Simulation summary

compound	symmetry	case	theory	remark	result
BaIrAs$_{2}$	Cmcm, no. 63	-	GGA-PBEsol	without LO-TO splitting	top optical phonon 230 cm-1
SrCo$_{3}$Rh$_{2}$P$_{2}$	Cm, no. 8	-	r²SCAN	-	volume 14.3 Å³/atom
NiAgAl$_{3}$	I4mm, no. 107	Ge$_\text{Al}$ (next to 4 Ag and 8 Al), 1 out of 15	GGA-PBEsol	-	density of states within about 0.4 eV of the Fermi level 0.409 states/eV per atom
nickel	-	W$_\text{Ni}$, W doping level: 3.7%	HSE	-	density of states within about 0.4 eV of the Fermi level 0.398 states/eV per atom; spin polarisation near the Fermi level -38.77 %; net spin moment of the cell 17.88 μB; largest spin moment on one atom 0.953 μB
ScCu$_{2}$Si$_{2}$	I4/mmm, no. 139	-	DFT-LDA	-	density of states within about 0.4 eV of the Fermi level 0.252 states/eV per atom
Y$_{6}$UO$_{12}$	R-3, no. 148	Y$_\text{i}^{0}$, supercell size: 38 atoms	GGA-PBEsol	-	net spin moment of the cell 3 μB; largest spin moment on one atom 1.215 μB
Cs$_{2}$TaBr$_{6}$	P-3m1, no. 164	-	DFT-LDA	-	density of states within about 0.2 eV of the Fermi level 1.064 states/eV per atom
MgTi2Ir2	P4/mbm	(100) surface, 11.1 Å film	r²SCAN	-	work function 3.95 eV
WC-type hafnium monosulfide	P-6m2, no. 187	Br$_\text{S}$, 1 out of 18	r²SCAN	-	density of states within about 0.4 eV of the Fermi level 0.239 states/eV per atom
Sc$_{5}$Ru$_{4}$Rh	P4/mmm, no. 123	(110)-oriented surface, 9.0 Å slab	GGA-PBEsol	-	work function 4.08 eV
Fe$_{5}$Co$_{3}$	P4/mmm, no. 123	Ga$_\text{Co}$ (site 1 of 2), 1 out of 12	r²SCAN	-	density of states within about 0.4 eV of the Fermi level 0.361 states/eV per atom; spin polarisation near the Fermi level -20.59 %; net spin moment of the cell 75.28 μB; largest spin moment on one atom 3.007 μB
Zr$_{3}$Zn$_{4}$In$_{2}$	C2/m, no. 12	(010)-oriented surface, 8.8 Å slab	r²SCAN	-	surface energy 1.52 J/m2
TiV$_{5}$Pt$_{2}$	P-4m2, no. 115	-	r²SCAN	-	density 10.27 g/cm³; mean distance to the nearest neighbour 2.479 Å; lattice constant a 4.815 Å; lattice constant c 4.834 Å; mean distance from Ti to its 14 nearest neighbours 2.804 Å; mean distance from V to its 14 nearest neighbours 2.801 Å
Au$_{3}$Ag$_{3}$Al$_{2}$	P-62m, no. 189	Cu$_\text{Au}$, 1 out of 9	DFT-LDA	-	density of states within about 0.4 eV of the Fermi level 0.213 states/eV per atom
BaSbAs	P21/m	-	HSE	-	density of states within about 0.4 eV of the Fermi level 0.257 states/eV per atom
BiGaO$_{3}$	P2$_{1}$/c, no. 14	-	vdW-DF-C09	-	hole mass (harmonic mean over directions) 1.915 m_e